First-principles data

[rSCAN] W2NbS5Se, two-dimensional (2D) nanosheet: density of states within about 0.2 eV of the Fermi energy = 0.345 states/eV per atom
[DFT (PBE)] Pd6GeSi2 (P-6, No. 174): cell length a = 6.623 Å, c-axis length = 3.501 Å, volumetric mass density = 9.581 g cm⁻³, average nearest-neighbor distance = 2.500 Å, shortest center-to-vertex distance in the Pd coordination polyhedron = 2.455 Å, maximum first-shell Pd–neighbour separation r_max = 2.955 Å
[PBE+D3(BJ)] strontium tin oxide SrSnO2 (P4mm, No. 99) (remark: without LO-TO splitting): highest optical phonon frequency at Γ = 362 cm-1
[DFT (PBE)] Nb2WCN2 (Ima2): density of states within about 0.4 eV of the Fermi energy = 0.130 states/eV per atom, energy relative to the Amm2 ordering = 5.212 meV atom⁻¹
[DFT (PBE)] rock-salt NbC, on the lattice of NbN: elastic stiffness constant C44 = 189.2 GPa [measured: unstrained NbC (rock salt, Fm-3m): C44 = 150 GPa (single crystal)]
[DFT (PBEsol)] TaSiC2 (P3m1, No. 156), P3m1 order with 12% unlike pairs: volume = 12.1 Å^3/atom
[r2SCAN meta-GGA] Co-Ag-Ni compound CoAgNi (P3m1, No. 156), -2.25% uniaxial strain along [0001], other dimensions held (remark: doubtful): density of states within about 0.4 eV of the Fermi energy = 0.917 states/eV per atom, maximum spin magnetic moment on a single atom = 1.951 Bohr magnetons
[DFT (PBEsol)] SnSiC2 (P3m1, No. 156), -2.4% biaxial strain in the (0001) plane: electron band mass = 0.46 m_e
[PET-OMAD-S (machine-learned potential)] Pt5AlP (P4/mmm): enthalpy of formation = -0.64 eV/atom
[PET-OMat-S (machine-learned potential)] Sn6SSe3Te2 (C2/m, No. 12), -1.2% biaxial strain in the (001) plane: volume = 28.6 Å^3/atom
[PET-OMat-S (machine-learned potential)] hafnium titanium silicide HfTiSi4 (Amm2, No. 38) (remark: without LO-TO splitting): highest optical phonon frequency at Γ = 433 cm-1
[PBEsol+D3(BJ)] Al2In2NAs3 (Pm, No. 6): density of states within about 0.2 eV of the Fermi energy = 0.083 states/eV per atom
[WC] B2PN, sheet, +1.5% biaxial strain in its plane (remark: without LO-TO splitting): highest optical phonon frequency at Γ = 1182 cm-1
[optB88-vdW] Bi-IV (Cmce), -1% biaxial strain in the (001) plane: density of states within about 0.2 eV of the Fermi energy = 0.567 states/eV per atom
[DFT (PBEsol)] hafnium zirconium oxide HfZr3O8 (P-4m2, No. 115), +2.4% uniaxial strain along [001]: m_h* (harmonic average over directions) = 1.287 m_e
[PET-OMat-S (machine-learned potential)] Fe9MnPtPd (Pm): lowest ω_opt(Γ) (< 0 if imaginary) = 75.20 cm-1